Simulation summary

compound, space group, functional, conduction-band effective mass [m₀]
NaRhS2, P-3m1, WC, 0.36